TiRu2Al2 [I4/mmm] by DFT-r2SCAN -> shear modulus 133 GPa, Young modulus 327 GPa
In4As3S [I-42m] by r²SCAN+rVV10 -> cell volume per atom 28.6 Å^3/atom
BaV2O6 [Pmc21], neutral vanadium vacancy defect (Va_V), vanadium-rich environment by DFT-r2SCAN -> formation energy E_f 10.69 eV
AcNi2As2 [P21/m] by DFT-r2SCAN -> E_f -0.86 eV per atom
Be2SiS2Cl4(130) surface [Ibam] by DFT-r2SCAN -> surface energy γ 0.03 J/m2
Y4GaTe3 [Cmcm] by DFT-r2SCAN -> shear modulus 37 GPa, Young modulus 93 GPa
MnPd2Cd [P2/m] by DFT-r2SCAN -> net spin moment 0.00 Bohr magnetons per atom
Ba2Sc2SnSb [P4/nmm] by r²SCAN+rVV10 -> area-averaged γ of the equilibrium crystal shape (ECS) 0.58 J/m2, area fraction of the dominant facet family in the Wulff shape 48 %, flatness of the equilibrium crystal shape 2.11, equilibrium crystal shape (ECS) elongation 1, particle sphericity from the Wulff construction 0.83, nanoparticle formation energy (size 5 nm) -0.677 eV per atom
ScRhZrRuTe2 [R3m] by DFT-r2SCAN -> calculated minimum vertical gap between the valence and conduction bands 1.05 eV
BaGeN2(010) surface [Cmce], atoms: as cut by r²SCAN+rVV10 -> ionisation energy I at the semilocal level 1.79 eV, electron affinity χ from a semilocal functional -0.92 eV
Ti2VMo2Rh3C4 [P63/mmc] by DFT-r2SCAN -> shear modulus 140 GPa, Young modulus 357 GPa
MnCoPtSn [Pmmn] by DFT-r2SCAN -> calculated band gap E_g 0.00 eV
Ti3Sn4OsO16 [Pmmm] by r²SCAN+rVV10 -> D_calc 6.54 g/cm³, E_compound − E_competing phases 40 meV per atom, E_coh per atom 5.79 eV per atom
Ba3AlO3NHF [P212121] by DFT-HSE06 -> calculated minimum vertical gap between the valence and conduction bands 4.94 eV
CsRbBa3IrTa3O13 [Amm2] by r²SCAN+rVV10 -> E_f -2.90 eV per atom
La6AuTe5(01-14) surface [P-3m1] by RPBE (remark: on (01−14), next to La) -> E_a(H2(g) dissociative adsorption, RPBE) 0.12 eV, E_TS for H2 dissociation in RPBE 0.12 eV
cubic As4O6 by DFT-HSE06 -> calculated band gap E_g 5.40 eV; vs lab value: band gap 4.0 eV (senarmontite type)
CaPbCdF6 [P3m1] by G0W0@r²SCAN (with r²SCAN's spin-orbit coupling added) -> calculated direct QP gap (G₀W₀+SOC) 7.38 eV, lowest direct bandgap relative to the fundamental bandgap (one-shot GW with spin-orbit interaction) 1.02 eV
BaNi2B2 [I4/mmm] by DFT-PBEsol -> E_f -0.18 eV per atom
YTh2GeSi4(010) surface [Cmcm] by RPBE -> RPBE E_ads(N2, molecular) -0.26 eV
SmPaO4 [I41/amd] by DFT-HSE06 (remark: 4f levels left out) -> calculated minimum vertical gap between the valence and conduction bands 4.64 eV
SrGa2Se4 [Cccm] by r²SCAN+rVV10 -> shear modulus 22 GPa, Young modulus 56 GPa
V3GaC2(20-21) surface [P63/mmc] by DFT-r2SCAN -> surface energy γ 2.17 J/m2
Sc4Zr9S24 [C2/m] by r²SCAN+rVV10 -> shear modulus 27 GPa, Young modulus 66 GPa